Calculated properties

We ran RPBE//rev-vdW-DF2 on the reaction Ir(cod)(Cp)* + O* → Ir(cyclo[CCHCHCHCH])(cod)* + OH* on Ir(111) precovered with 7.4 O per nm² (1.61 nm² cell, cod: 1,5-cyclooctadiene) (remark: a lower path, on which other bonds change too, may exist; the clean surface's cell may differ in width; the clean surface's value is doubtful) and found that its change in transition-state energy from the clean surface, with both energies relative to the gas is 0.65 eV.

When a vacuum-separated ZrO₂ (001) slab containing 6 cation layers and constructed from the monoclinic structure (space group P21/c) (2×1 lateral cell (54 Å²), no adsorbates, 2 substitutional Sm at Zr sites and 1 V_O, dopants in the subsurface cation layer) is calculated with PBEsol on r²SCAN+rVV10 geometries (remark: not checked against measurements; includes a lasting rearrangement of the host), the E_sol(Sm), bixbyite Sm₂O₃ consumed, monoclinic ZrO₂ released is -0.217 eV per Sm and the doping-induced shift of the dopant-side vacuum level relative to the far-side vacuum level is -0.47 eV.

When the point defect Au_Ga in monoclinic Ga₂O₃ (charge -2, on the Ga site with 6 O at 1.94 to 2.07 Å, atom: O with 2 Ga at 1.79 Å, 2.0 Å from the defect) is calculated with DFT-r2SCAN, the ground-state Bader charge of O is -1.26 e and the defect-induced change in the Bader charge on oxygen is 0.04 e.

When N_O-Al_Zr in monoclinic ZrO₂ (P2₁/c, #14) (charge +1, spin 1/2, on the O site with 3 Zr at a mean 2.09 Å, about C1 symmetry, nucleus: O with 3 Zr at 2.03 to 2.19 Å, 2.84 Å from the atom with the most spin) is calculated with r²SCAN on HSE06 geometries (remark: this charge is never the stable one; in a test radical the isotropic part was over 25% off the all-electron value), the ¹⁷O isotropic hyperfine coupling constant is -7.66 MHz and the anisotropic part b of the ¹⁷O hyperfine interaction (A∥ = a_iso + 2b) is -3.60 MHz.

We ran DFT-r2SCAN on a Ga atom (bonded to 4 O; 3.84 Å from the defect) at an O vacancy (charge 0; the missing O was bonded to 1 In and 3 Ga; nearest metals Ga at 1.5 Å, Ga at 2.0 Å, Ga at 2.4 Å, In at 2.5 Å and Ga at 3.2 Å) in amorphous oxide with a metal composition of In:Ga:Zn = 1:4:1 (remark: not checked against measurements; a learned potential made the glass; with the core hole its sign may differ) and found that its initial-state gallium 1s core-electron binding energy minus its mean value in the film without defects is 0.09 eV and its Ga 1s binding energy shift in the initial-state approximation, relative to the same atom without the defect is 0.03 eV.

When the band of the rock of NH2 bonded to Si (mixed with the Si-N stretch of NH2 bonded to Si; motion of the slab's own bonds; the lower in wavenumber of 2 such; one mode per cell) at the reacting site after the step N-H* + N-Hf(NH2)3* → (N)2Hf(NH2)2* + NH3 (earlier: HfCl4 binds at N-H and loses Cl as HCl, then NH3 replaces the grafted group's Cl with NH2, releasing HCl (three times)) on β-Si₃N₄(0001) with 6.0 NH₂/nm² and 6.0 NH/nm² (1.5 nm² supercell) is calculated with DFT-PBEsol (remark: such values missed their lab check in r2SCAN+rVV10; the product may have lower forms; less sure, as it couples to atoms that were held), the harmonic vibrational wavenumber ν̃ is 871 cm-1.

We ran LAK with a full core hole on r²SCAN geometries on an O atom (neighbours Ga at 1.81 Å (which has 4 O), Zn at 1.87 Å (3 O), Zn at 1.93 Å (4 O); 3.08 Å from the defect) at an O vacancy (charge +2; the missing O was bonded to 3 Ga; nearest metals Ga at 1.8 Å, Ga at 2.2 Å, Ga at 2.5 Å, Zn at 2.9 Å and Zn at 3.8 Å) in non-crystalline Ga-Zn oxide of metal composition Ga:Zn = 1:1 (broadening of 1 eV, energy axis shifted so the ZnO peak matches experiment) (remark: such values missed their lab check; a learned potential made the glass; includes a lasting rearrangement of the glass) and found that its E_onset (O K-edge, σ = 0.25 Mb) is 532.21 eV, its centre of gravity of the oxygen K-edge X-ray absorption spectrum over 528–548 eV is 538.74 eV, its photon energy of the 1st of 5 absorption maxima at the oxygen K edge is 533.7 eV, its O K-edge XAS peak position (peak 2 of 5) is 535.4 eV, its oxygen K-edge NEXAFS peak position (3rd peak out of 5) is 539.6 eV and its O K-edge XAS peak position (4th of 5 peaks) is 542.9 eV.

We ran ωB97M-V/SMD//B3LYP-D4 on the aqueous cleavage of the Si-N bond of SiH(OH)2-NHSiH3 (a cluster model of silicon nitride) by HF with HCl (3 further explicit waters, etchant at 1 mol/L, its parts already together, associative path) (remark: this method missed its lab check; ωB97M-V's Si-N barriers are far below those from measured etch rates) and found that its maximum Gibbs energy rise from the reactants or any minimum to a later transition state at 25 °C is 22.2 kJ mol⁻¹ and its log10 of the pseudo-first-order Eyring rate constant per bond in s⁻¹ at 25 °C and 1 mol/L preassociated etchant is 8.9.

When Os migration by the vacancy mechanism in Ti2CN (I41/amd) (an ordered alloy, on Ti's site, paired with a vacancy of Ti) is calculated with DFT-r2SCAN, the Bader charge on Os at the saddle point is 0.86 e, the Os magnetic moment at the saddle point is 0 Bohr magnetons, the saddle-point relaxation volume is 5.5 Å3, the minimum Os-C distance at the transition state is 2.00 Å, the minimum Os-N distance at the transition state is 2.07 Å and the minimum Os-Ti distance at the transition state is 2.53 Å.

When acetylacetone (enol) adsorbed on fluorinated anatase TiO2(001), with 4.7 terminal F per nm² (coverage 0.78 per nm², intact) is calculated with r²SCAN+rVV10 (remark: the real surface's reconstruction is left out), the E_def,surf is 0.83 eV, the adsorbate distortion energy is 0.23 eV, the E_int between the deformed adsorbate and surface is -2.43 eV and the nonlocal dispersion contribution to the adsorption energy is -0.45 eV.

We ran PBEsol on r²SCAN+rVV10 geometries on a superlattice of alternating (110) layers of perovskite BaTiO₃ and CaTiO₃ (1 and 1 cation planes in turn, stress-free, space group Amm2, pseudocubic axes a ≤ b) (remark: not checked against measurements; functionals give different forms of the perovskite cell) and found that its site-averaged aa component of the Ba Born effective charge tensor is 2.49 e, its mean Born effective charge Z*_bb of Ba is 3.07 e, its average Born effective charge of Ba along the c axis is 2.73 e, its site-averaged aa component of the Ca Born effective charge tensor is 2.60 e, its mean Born effective charge Z*_bb of Ca is 2.65 e and its average Born effective charge of Ca along the c axis is 2.48 e.

We ran ωB97M-V/SMD//B3LYP-D4 on the aqueous cleavage of the W-N bond of WO2(OH)-NHWO2OH (a cluster model of the oxidised surface of a nitride of W) by water (3 further explicit waters, in pure water, hydrolysis) (remark: this method missed its lab check; the metal has fewer neighbors than in many solids, so may react far more easily than its film; the metal may hold too few waters; ωB97M-V's barriers on metals are below measured ones; forms with a further bridge, which can be much lower, were left out) and found that its maximum Gibbs energy rise from the reactants or any minimum to a later transition state at 25 °C is 26.9 kJ mol⁻¹ and its lg(k/s⁻¹) per bond from Eyring theory in pure H2O at 25 °C is 8.1.

When a Zn atom (with a share of the trapped electrons; neighbours O at 1.94, 1.95 and 2.03 Å; nearest metal In at 2.50 Å; 3.86 Å from the defect) at an O vacancy holding one H (charge -1; as H on metal; the missing O was bonded to 3 In and 1 Zn; nearest metals Zn at 1.7 Å, In at 1.9 Å, In at 2.7 Å, Zn at 3.1 Å and In at 3.2 Å) in amorphous oxide with a metal composition of In:Ga:Zn = 5:1:6 is calculated with HSE06 ΔSCF on r²SCAN geometries (remark: not checked against measurements; a learned potential made the glass; metals trap two of the electrons, and in HSE06 such forms are almost never as stable as charge +1; without the cell's charged background, about 0.2 eV higher per unit of positive charge), the XPS chemical shift ΔE_b of the Zn 2p level relative to its mean in the defect-free film is 0.08 eV.

When substitutional Sn at a site 2.2 Å below the Ti(0001) surface is calculated with r²SCAN+rVV10 on rescaled rev-vdW-DF2 geometries (remark: the same calculation in rev-vdW-DF2 missed its lab check on pure metals; magnetic, but relaxed without spin; reference state: magnetic, but relaxed without spin), the energy of the impurity at this site relative to the same kind of site 4.5 Å deep (negative means more stable here) is 0.35 eV.

When a neutral As atom on C's site in clean diamond(001)-2×1 (1.01 nm² cell) is calculated with r²SCAN+rVV10 (remark: a carrier lies partly on the slab's underside; the reference's carrier lies at the surface, so it depends on that one's depth), the Bader charge of the As atom (in the third atomic layer (between the dimer rows)) is 1.62 e, the Bader charge of the As atom (in the fourth atomic layer (between the dimer rows)) is 1.61 e and the Bader atomic charge of As in layer 6 is 1.71 e.

We ran DFT-r2SCAN on a Zn atom (bonded to 3 O; to 4 O without the defect; 2.52 Å from the defect) at an O vacancy (charge +2; the missing O was bonded to 1 Ga and 3 Zn; nearest metals Zn at 2.1 Å, Zn at 2.3 Å, Zn at 2.5 Å, Ga at 3.1 Å and Zn at 3.3 Å) in non-crystalline Ga-Zn oxide of metal composition Ga:Zn = 1:2 (remark: not checked against measurements; a learned potential made the glass; includes a lasting rearrangement of the glass; without the cell's charged background, about 0.2 eV higher per unit of positive charge; with the core hole its sign may differ) and found that its initial-state zinc 1s core-electron binding energy minus its mean value in the film without defects is 0.72 eV and its Zn 1s binding energy shift in the initial-state approximation, relative to the same atom without the defect is 0.84 eV.